Calculated properties

An O atom (bonded to 2 Ga; to 1 In and 2 Ga without the defect; 3.45 Å from the defect) at an O vacancy (charge +2; the missing O was bonded to 1 In and 2 Zn; nearest metals Zn at 2.6 Å, Zn at 2.7 Å, In at 3.1 Å, Zn at 3.5 Å and Ga at 3.6 Å) in a-InGaZnO4 (cooling rate 270 K/ps) was studied in r2SCAN meta-GGA (remark: such values missed their lab check; a learned potential made the glass; includes a lasting rearrangement of the glass), where its nuclear quadrupole coupling constant C_Q of ¹⁷O equals 4.21 MHz and its electric-field-gradient (EFG) asymmetry η equals 0.63.